formula  space group  case  theory  remark  result
TiRu  Pm-3m, No. 221  oxygen interstitial (O_i), P_O2 = 1 bar, solid solution only, compounds not considered  RPBE on rescaled r2SCAN geometries  not checked against measurements; beyond the dilute limit, so only a formal value  log₁₀ c_eq (dissolved O atoms per host atom, T = 100 °C) 8.9; log₁₀ c_eq (dissolved O atoms per host atom, T = 400 °C) 3.0; log₁₀ c_eq (dissolved O atoms per host atom, T = 800 °C) 0.3
titanium silicon carbide (Ti3SiC2)  P63/mmc, No. 194  oxygen interstitial (O_i), O_C plus the kicked-out C atom, p_O2 = 1 bar, competing compounds not considered  RPBE on rescaled r2SCAN geometries  not checked against measurements; the lowest interstitial has a host atom off its site, which may take a high barrier to reach; beyond the dilute limit, so only a formal value  log₁₀ c_eq (dissolved O atoms per host atom, T = 100 °C) 23.6; log₁₀ c_eq (dissolved O atoms per host atom, T = 400 °C) 11.1; log₁₀ c_eq (dissolved O atoms per host atom, T = 800 °C) 5.3
Ta5N6  P63/mcm  interstitial O, under 1 bar each of H2O and H2, if no compound forms  r2SCAN+rVV10 on rescaled r2SCAN geometries  not checked against measurements; the real crystal is probably full of vacancies, unlike this ideal one  log₁₀ c_eq (dissolved O atoms per host atom, T = 100 °C) -41.9; log₁₀ c_eq (dissolved O atoms per host atom, T = 400 °C) -24.3; log₁₀ c_eq (dissolved O atoms per host atom, T = 800 °C) -16.1
molybdenum mononitride (MoN)  Pnma, No. 62  oxygen interstitial (O_i), host N forced off its site and replaced there by O, exposed to 1 bar H2O + 1 bar H2, compound formation suppressed  DFT-r2SCAN  not checked against measurements; the defect's cell may have distorted, which slightly raises its energy; the lowest interstitial has a host atom off its site, which may take a high barrier to reach; in the undisturbed crystal it would dissolve less, bind to vacancies much more strongly and perhaps move faster  log₁₀ c_eq (dissolved O atoms per host atom, T = 100 °C) -44.3; log₁₀ c_eq (dissolved O atoms per host atom, T = 400 °C) -25.4; log₁₀ c_eq (dissolved O atoms per host atom, T = 800 °C) -16.4
Ti2CN  I41/amd  interstitial O, O takes a site of N and pushes that atom out, under 1 bar of O2, if no compound forms  PBEsol on rescaled r2SCAN geometries  not checked against measurements; the lowest interstitial has a host atom off its site, which may take a high barrier to reach; in the undisturbed crystal it would dissolve less, bind to vacancies much more strongly and perhaps move faster  log₁₀ c_eq (dissolved O atoms per host atom, T = 100 °C) -9.5; log₁₀ c_eq (dissolved O atoms per host atom, T = 400 °C) -7.1; log₁₀ c_eq (dissolved O atoms per host atom, T = 800 °C) -6.0
zirconium nitride (ZrN)  Fm-3m, No. 225  oxygen interstitial (O_i), P_O2 = 1 bar, solid solution only, compounds not considered  PBEsol on rescaled r2SCAN geometries  not checked against measurements; beyond the dilute limit, so only a formal value  log₁₀ c_eq (dissolved O atoms per host atom, T = 100 °C) -0.6
TaB2  P6/mmm  interstitial O, under 1 bar each of H2O and H2, if no compound forms  RPBE on rescaled r2SCAN geometries  not checked against measurements; the real crystal is probably full of vacancies, unlike this ideal one  log₁₀ c_eq (dissolved O atoms per host atom, T = 100 °C) -57.7; log₁₀ c_eq (dissolved O atoms per host atom, T = 400 °C) -33.0; log₁₀ c_eq (dissolved O atoms per host atom, T = 800 °C) -21.4
Nb4N3  I4/mmm, No. 139  oxygen interstitial (O_i), host N forced off its site and replaced there by O, exposed to 1 bar H2O + 1 bar H2, compound formation suppressed  RPBE on rescaled r2SCAN geometries  not checked against measurements; the lowest interstitial has a host atom off its site, which may take a high barrier to reach; in the undisturbed crystal it would dissolve less, bind to vacancies more strongly and perhaps move faster  log₁₀ c_eq (dissolved O atoms per host atom, T = 100 °C) -4.5; log₁₀ c_eq (dissolved O atoms per host atom, T = 400 °C) -3.3; log₁₀ c_eq (dissolved O atoms per host atom, T = 800 °C) -2.6